DFT results

- B5As2Sb3 (space group R3m): PET-OMat-S (machine-learned potential) lowest ω_opt(Γ) (< 0 if imaginary) 69.07 1/cm